r²SCAN gives Ga2GeSe in I-42d an electronic permittivity by r2SCAN of 12.11.
r²SCAN+rVV10 predicts that CaCl2(010) with an AlB2-type YSi2(10-10) overlayer, lattice match 2 (remark: this method failed a lab check: work of separation) has a work of separation of 0.414 J/m².
a dielectric-dependent hybrid with spin–orbit coupling gives the Ba0.5Pb0.5Hf0.25Ti0.75O3–BiSc0.75In0.25O3 heterointerface grown on BiSc0.75In0.25O3(001) a hole barrier from the first layer into the second of -0.329 eV, a calculated first layer's gap of 2.81 eV and a calculated second layer's gap of 3.49 eV.
r²SCAN+rVV10 with HSE06 band edges gives KBr(100) on a Ca4Bi2O(001) substrate a valence offset (film less substrate) of -4.42 eV and a conduction offset (film less substrate) of 0.173 eV.
r²SCAN+rVV10 with HSE06 band edges gives Ge3N4(10-10) on a monoclinic ZrO2(111) substrate a valence offset (film less substrate) of 1.85 eV and a conduction offset (film less substrate) of 0.475 eV.
r²SCAN predicts that Ti3InC2 MAX phase has a volume of 13.4 Å³/atom.
r²SCAN+rVV10 gives Cs2O(10-14) with a ZnAl2O4(100) overlayer a shortest distance across of 1.70 Å.
r²SCAN+rVV10 predicts that hexagonal MoTe2(0001) with a MgV2O6(201) overlayer has a work of separation of 0.299 J/m², a shortest distance across of 3.08 Å and an interface dipole of 1.43 eV.
a dielectric-dependent hybrid with spin–orbit coupling gives the β-Al0.75In0.25GaO3–β-AlIn0.5Ga0.5O3 heterointerface grown on β-AlIn0.5Ga0.5O3(−201) (remark: this method failed a lab check: barrier for holes) a hole barrier from the first layer into the second of -0.107 eV.
r²SCAN+rVV10 predicts that P63/mmc BaNiO3(10-10) on Pnna BiTaO4(010) has a work of separation of 1.38 J/m², a shortest distance across of 2.53 Å and an interface dipole of -0.996 eV.
r²SCAN+rVV10 predicts that BaSnO3(100) with a monoclinic Al2O3(100) overlayer has a work of separation of 2.20 J/m², a shortest distance across of 1.93 Å and an interface dipole of 0.748 eV.
HSE06 with spin–orbit coupling predicts that the MgZnO (Mg content 37.5%)–ZnO heterointerface grown on ZnO(10−10) (remark: this method failed a lab check: barrier for holes) has a hole barrier from the first layer into the second of -0.368 eV.